Within r2SCAN+rVV10, single Pb atom on freestanding 1T-ZrS2 monolayer with two S vacancies at nearest sites on opposite faces (where it lands) is found to have a shortest lead–sulfur distance of 2.77 angstrom.